Calculated properties

We ran DFT (r2SCAN) on monoclinic Nb5Ga (P2/m, No. 10) and found that its volume is 17.5 Å³/atom.
When monoclinic HfSeTe (C2/m, No. 12) is calculated with rVV10, the volume is 28.8 Å³/atom.